Crystal; Space group; System; Theory; Remark; Equilibrium activation energy of diffusion by vacancies, from its most stable site [eV]
hafnium; #194; solute Sc atoms; r²SCAN; this method missed its lab check on differences between solutes; 3.60
tungsten; #229; solute Hf atoms; PBEsol on r²SCAN geometries; the same calculation in r2SCAN missed its lab check on differences between solutes; 5.13
gold; #225; solute Si atoms; optB86b-vdW on r²SCAN geometries; "the same calculation in r2SCAN missed its lab check on differences between solutes; this route is in doubt"; 0.56
aluminum; #225; solute Ag atoms; RPBE on r²SCAN geometries; the same calculation in r2SCAN missed its lab check on differences between solutes; 1.10